Computed values

r²SCAN+rVV10 and r²SCAN gives In2GaF5 (C2/c) an electron Frohlich coupling of 3.49, an electron polaron binding of 104 meV, an electron polaron mass of 1.2 m_e, a hole Frohlich coupling of 6.18 and a mean longitudinal polar phonon of 28 meV.